Calculated properties

Co2Sc3Hf [Fmm2]
functional: DFT (PBEsol)
N(E) within ~0.2 eV of E_F: 1.277 states/eV per atom

CuRh2Ge [Fm-3m]
functional: hybrid DFT (HSE06)
N(E) within ~0.2 eV of E_F: 0.280 states/eV per atom
average v_F: 7.351 10⁵ m/s